DFT results

compound; symmetry; case; method; remark; result
ZrCoZn; Cmcm; +1.6% uniaxial strain along [001]; PBEsol; -; "electronic density of states near the Fermi level (within about 0.2 eV) 0.592 states/eV per atom; energy difference ΔE with respect to the unstrained lattice 1.959 meV/atom; uniaxial stress (+ tensile, − compressive) 2.517 GPa"
Zr3CuAl3Sn2; P-62m; -; PBEsol; doubtful: the average over energy may be far from the value at the Fermi level itself, and can even change the other way; electronic density of states near the Fermi level (within about 0.2 eV) 0.242 states/eV per atom
tetragonal CaLiBi; I4/mmm, #139; -; HSE06; -; electronic density of states near the Fermi level (within about 0.2 eV) 0.176 states/eV per atom
TiNiCo5; P4/mmm; -; AM05; -; "electronic density of states near the Fermi level (within about 0.2 eV) 1.359 states/eV per atom; spin polarisation near the Fermi level -67.76 %; maximum atom-resolved spin moment 1.602 Bohr magnetons"